Calculated properties

crystal	system	theory	remark	log10 of the W(110)/Si3N4 uptake rate ratio at 150 °C	log10 of the W(110)/Si3N4 uptake rate ratio at 250 °C	log10 of the W(110)/Si3N4 uptake rate ratio at 350 °C
bare W(110) versus amorphous Si3N4 with 4.3 NH2 and 4.3 NH per nm²	initial uptake of HfCl4 after the inhibitor iodoethane (100 Pa; a layer with a one-molecule gap in each cell wherever it stays), at 10 Pa precursor	transition-state theory on r2SCAN+rVV10 (no better than guessing on published processes)	this method missed its lab check on sticking probabilities; first steps on ideal surfaces, not a film's selectivity; one patch of a glass that a learned potential made; the slab has a lower form; this approach missed its lab check on selectivity; uptake on Si3N4 may be too high; uptake on W(110) may be too high	0.0	0.0	-0.3